Simulation summary

Sr2AuAl (space group No. 38) | MACE-MPA-0 (machine-learned potential) | G_Hill 13.32 GPa | Young's modulus E in the Hill approximation 34.61 GPa | Voigt-Reuss-Hill Poisson ratio ν_VRH 0.299 | aggregate compressional wave velocity VP 2.989 km s⁻¹ | polycrystalline transverse sound velocity 1.601 km s⁻¹ | Debye temperature derived from elastic moduli 167.9 K
Al2GaTe3 (space group C2/m) | PET-OMAD-S+D3(BJ) (machine-learned potential) | G_Hill 18.39 GPa | Young's modulus E in the Hill approximation 45.99 GPa | Voigt-Reuss-Hill Poisson ratio ν_VRH 0.251
Sb2SSe2 (space group P-3m1) | DFT (LDA) | G_Hill 21.45 GPa | Young's modulus E in the Hill approximation 55.99 GPa | single-crystal elastic constant C11 94.05 GPa | single-crystal elastic constant C12 34.59 GPa | single-crystal elastic constant C13 30.22 GPa | single-crystal elastic constant C33 62.14 GPa
SrRuTeO6 (space group No. 149) | SevenNet-l3i5 (machine-learned potential) | G_Hill 33.62 GPa | Young's modulus E in the Hill approximation 89.40 GPa | single-crystal elastic constant C11 166.8 GPa | single-crystal elastic constant C12 96.46 GPa | single-crystal elastic constant C13 52.65 GPa | single-crystal elastic constant C33 99.39 GPa
PdAu2Sn4 (space group No. 166) | SevenNet-l3i5 (machine-learned potential) | G_Hill 9.18 GPa | Young's modulus E in the Hill approximation 26.44 GPa | single-crystal elastic constant C11 85.25 GPa | single-crystal elastic constant C12 62.45 GPa | single-crystal elastic constant C13 68.80 GPa | single-crystal elastic constant C33 83.71 GPa
AgCu3In (space group P-1) | PET-OMat-S (machine-learned potential) | G_Hill 25.80 GPa | Young's modulus E in the Hill approximation 70.83 GPa | Voigt-Reuss-Hill Poisson ratio ν_VRH 0.373 | aggregate compressional wave velocity VP 3.768 km s⁻¹ | polycrystalline transverse sound velocity 1.697 km s⁻¹ | Debye temperature derived from elastic moduli 229.4 K
B3N2As (space group No. 155) | rVV10 | G_Hill 35.62 GPa | Young's modulus E in the Hill approximation 88.55 GPa | single-crystal elastic constant C11 316.4 GPa | single-crystal elastic constant C12 43.19 GPa | single-crystal elastic constant C13 8.96 GPa
In2GaAlP4 (space group P3m1) | r²SCAN+D3(BJ) | G_Hill 41.88 GPa | Young's modulus E in the Hill approximation 107.3 GPa | single-crystal elastic constant C11 141.2 GPa | single-crystal elastic constant C12 57.10 GPa | single-crystal elastic constant C13 41.37 GPa
NaMgAsO4 (space group I-4) | SevenNet-0 (machine-learned potential) | G_Hill 17.85 GPa | Young's modulus E in the Hill approximation 46.86 GPa | single-crystal elastic constant C11 68.17 GPa | single-crystal elastic constant C12 27.19 GPa | single-crystal elastic constant C13 33.66 GPa | single-crystal elastic constant C33 51.88 GPa
Ba2AsBr (space group No. 166) | DFT (r2SCAN) | G_Hill 15.82 GPa | Young's modulus E in the Hill approximation 39.78 GPa | single-crystal elastic constant C11 53.25 GPa | single-crystal elastic constant C12 16.61 GPa | single-crystal elastic constant C13 18.24 GPa
BaYLiTe3 (space group P21/m) | MACE-MPA-0 (machine-learned potential) | G_Hill 17.44 GPa | Young's modulus E in the Hill approximation 43.86 GPa | Voigt-Reuss-Hill Poisson ratio ν_VRH 0.257 | aggregate compressional wave velocity VP 3.278 km s⁻¹ | polycrystalline transverse sound velocity 1.874 km s⁻¹ | Debye temperature derived from elastic moduli 190.8 K
Cs4BeAs2 (space group R-3m) | SevenNet-0 (machine-learned potential) | G_Hill 5.84 GPa | Young's modulus E in the Hill approximation 15.34 GPa | single-crystal elastic constant C11 23.58 GPa | single-crystal elastic constant C12 10.85 GPa | single-crystal elastic constant C13 7.53 GPa | single-crystal elastic constant C33 23.65 GPa
K2TiPoO6 (space group Fm-3m) | PET-MAD-S 1.6 (machine-learned potential) | G_Hill 103.0 GPa | Young's modulus E in the Hill approximation 252.2 GPa | single-crystal elastic constant C11 321.6 GPa | single-crystal elastic constant C12 68.57 GPa | single-crystal elastic constant C44 89.67 GPa | Voigt-Reuss-Hill Poisson ratio ν_VRH 0.225
Mo3Ru3AgAl (space group No. 25) | PET-MAD-S 1.6 (machine-learned potential) | G_Hill 73.70 GPa | Young's modulus E in the Hill approximation 197.5 GPa | Voigt-Reuss-Hill Poisson ratio ν_VRH 0.340 | aggregate compressional wave velocity VP 5.492 km s⁻¹ | polycrystalline transverse sound velocity 2.704 km s⁻¹ | Debye temperature derived from elastic moduli 367.0 K
Sc4FePd2Zn (space group No. 166) | PET-OMat-S (machine-learned potential) | G_Hill 39.03 GPa | Young's modulus E in the Hill approximation 102.4 GPa | single-crystal elastic constant C11 144.7 GPa | single-crystal elastic constant C12 69.70 GPa | single-crystal elastic constant C13 59.51 GPa | single-crystal elastic constant C33 151.3 GPa
Ti4RhCo3 (space group No. 123) | MACE-MPA-0 (machine-learned potential) | G_Hill 31.77 GPa | Young's modulus E in the Hill approximation 89.55 GPa | single-crystal elastic constant C11 195.4 GPa | single-crystal elastic constant C12 142.1 GPa | single-crystal elastic constant C13 157.2 GPa | single-crystal elastic constant C33 177.9 GPa
In6BSb7 (space group No. 146) | DFT (PBEsol) | G_Hill 22.66 GPa | Young's modulus E in the Hill approximation 58.56 GPa | single-crystal elastic constant C11 80.79 GPa | single-crystal elastic constant C12 31.72 GPa | single-crystal elastic constant C13 27.70 GPa | single-crystal elastic constant C33 86.99 GPa
Ta6S (space group No. 2) | SevenNet-l3i5 (machine-learned potential) | G_Hill 36.89 GPa | Young's modulus E in the Hill approximation 104.2 GPa | Voigt-Reuss-Hill Poisson ratio ν_VRH 0.412 | aggregate compressional wave velocity VP 4.055 km s⁻¹ | polycrystalline transverse sound velocity 1.569 km s⁻¹ | Debye temperature derived from elastic moduli 203.2 K
Hf2ZrGe2 (space group P4/mbm), on the lattice of Hf2VGe2 | PET-OMat-S (machine-learned potential) | G_Hill 97.75 GPa | Young's modulus E in the Hill approximation 250.5 GPa | single-crystal elastic constant C11 363.4 GPa | single-crystal elastic constant C12 143.5 GPa | single-crystal elastic constant C13 129.9 GPa | single-crystal elastic constant C33 231.5 GPa
CuGe4 (space group No. 152) | SevenNet-0 (machine-learned potential) | G_Hill 13.49 GPa | Young's modulus E in the Hill approximation 38.03 GPa | single-crystal elastic constant C11 87.36 GPa | single-crystal elastic constant C12 60.89 GPa | single-crystal elastic constant C13 62.43 GPa | single-crystal elastic constant C33 82.55 GPa
CrMoSi3C5 (space group No. 160) | SevenNet-l3i5 (machine-learned potential) | G_Hill 65.16 GPa | Young's modulus E in the Hill approximation 179.3 GPa | single-crystal elastic constant C11 358.3 GPa | single-crystal elastic constant C12 166.7 GPa | single-crystal elastic constant C13 184.7 GPa | single-crystal elastic constant C33 388.8 GPa
HgMg3S3Te (space group No. 160) | DFT (PBEsol) | G_Hill 14.41 GPa | Young's modulus E in the Hill approximation 39.49 GPa | single-crystal elastic constant C11 77.74 GPa | single-crystal elastic constant C12 40.69 GPa | single-crystal elastic constant C13 35.04 GPa
Pt5Ni4Ag (space group No. 123) | PET-OMat-S (machine-learned potential) | G_Hill 69.07 GPa | Young's modulus E in the Hill approximation 185.3 GPa | single-crystal elastic constant C11 317.7 GPa | single-crystal elastic constant C12 127.9 GPa | single-crystal elastic constant C13 158.7 GPa | single-crystal elastic constant C33 233.0 GPa
VMoCr2C2 (space group Pm) | SevenNet-l3i5 (machine-learned potential) | G_Hill 70.23 GPa | Young's modulus E in the Hill approximation 192.4 GPa | Voigt-Reuss-Hill Poisson ratio ν_VRH 0.370 | aggregate compressional wave velocity VP 6.996 km s⁻¹ | polycrystalline transverse sound velocity 3.178 km s⁻¹ | Debye temperature derived from elastic moduli 480.5 K